Calculated properties

Within PBEsol, a neutral vacant Ga site (VGa) (site 2 of 2) in CrGa2AlO6 (R3, #146) (cell size N_atoms = 40) is found to have a total spin magnetic moment of the cell of 9 μB and a largest atomic spin magnetic moment of 1.935 μB. Neutral interstitial O (O(i)) in Nb4Pt5Ge5 (P1, #1) (cell size N_atoms = 28) was studied in DD-RSH-CAM, where its calculated widest DOS gap near the Fermi level EF equals 0.668 eV and its calculated energy gap between occupied and unoccupied states equals 0.668 eV. Ta3Mo3CN5 (P2, #3) was studied in r²SCAN, where its transverse wave speed cT in a polycrystalline solid equals 4.379 km s⁻¹ and its θD from elastic constants equals 660.1 K. Al3AsP2 (Cc, #9) was studied in PBEsol, where its volume per atom equals 21.2 Å3/atom. LaIr4Ge6 (I-42m, #121) was studied in LDA, where its DOS within ~0.4 eV of EF equals 0.344 states/eV per atom. Within WC, Sc6InGaAl4N12 (Cm, #8) is found to have a calculated bandgap of 2.40 eV. Within r²SCAN, a neutral Ag interstitial (Ag(i)) in SrAg4Ge2 (P2/m, #10) (cell size N_atoms = 28) is found to have a largest displacement of a host atom of 1.098 Å. Mg6CrWN8 (Cm) was studied in PBEsol, where its harmonic mean of the directional hole effective masses equals 1.156 m0 and its Mg3CrN4–Mg3WN4 mixing energy (C2/m endmembers as reference) equals 11.71 meV per atom.